DFT results

tetragonal CaSb2S2F4 in I4/mmm; DFT-r2SCAN; net moment 0.00 μB per atom
rhombohedral PdGe64 in R-3m; revTPSS; net moment 0.00 μB per atom
wurtzite-derived Zn2PN3; DFT-r2SCAN; net moment 0.00 μB per atom
Ti10Ga3As3 in P-62m; DFT-r2SCAN; net moment 0.00 μB per atom
cubic NbSnSrNaO6 in F-43m; r²SCAN+rVV10; net moment 0.00 μB per atom
monoclinic ZrHf2O in Cc; DFT-r2SCAN; net moment 0.00 μB per atom
triclinic Zr5Mg2O12 in P-1; DFT-r2SCAN; net moment 0.00 μB per atom
tetragonal GdAsO4 in I4_1/a; DFT-r2SCAN; net moment 0.00 μB per atom
monoclinic MnCu4Te4 in C2/m; DFT-r2SCAN (remark: the magnetic order is undecided); net moment 0.46 μB per atom
triclinic Sc2Si3 in P-1; DFT-r2SCAN; net moment 0.00 μB per atom
triclinic Zr7Fe8Ca12Si5O48 in P-1; r²SCAN+U; net moment 0.00 μB per atom
triclinic Li3Mn2P4O14 in P1; r²SCAN+U; net moment 0.39 μB per atom
LuPrO3 perovskite; DFT-r2SCAN (remark: 4f moments left out); net moment 0.00 μB per atom
La2Rh2Cd in P4/mbm; DFT-r2SCAN; net moment 0.00 μB per atom
triclinic MnSb3C8N8H20F24 in P1; r²SCAN+rVV10; net moment 0.00 μB per atom
4Hb-TaS2 in P6_3/mmc; DFT-r2SCAN; net moment 0.00 μB per atom
orthorhombic VMg2O3 in Immm; DFT-HSE06; net moment 0.00 μB per atom
tetragonal MnMoV4 in P4/mmm; DFT-r2SCAN; net moment 0.00 μB per atom
Y7Zr8TiN16 in P-1; DFT-r2SCAN; net moment 0.02 μB per atom
LiY2Zn16 in R3m; r²SCAN+rVV10; net moment 0.00 μB per atom
orthorhombic Be15CaSe8S8 in Fmm2; r²SCANh; net moment 0.00 μB per atom
double perovskite CdBa2TeO6; r²SCAN+rVV10; net moment 0.00 μB per atom
orthorhombic ZnDyKO3 in Cmcm; DFT-HSE06 (remark: 4f moments left out); net moment 0.00 μB per atom
orthorhombic ReMo8Sc15O48 in Fmm2; HSEsol (remark: the magnetic order is undecided); net moment 0.06 μB per atom
(NH4)2NaInF6 in Fm-3m; r²SCAN+rVV10; net moment 0.00 μB per atom
tetragonal Hg4TeSe2S in I-42m; r²SCAN+rVV10; net moment 0.00 μB per atom
triclinic SnMn4Sr7Sb4O24 in P1; DFT-HSE06; net moment 0.40 μB per atom
tetragonal Pt2ThSi2 in P4/nmm; DFT-r2SCAN; net moment 0.00 μB per atom
Gd7YV8F48 in Fm-3m; r²SCAN+U (remark: the magnetic order is undecided); net moment 0.52 μB per atom
trigonal GdSiCl in P-3m1; r²SCAN+rVV10; net moment 0.00 μB per atom
cubic Ni16Zr6Ge7 in Fm-3m; DFT-r2SCAN; net moment 0.00 μB per atom
rhombohedral AlSe in R-3m; HSE06+D3; net moment 0.00 μB per atom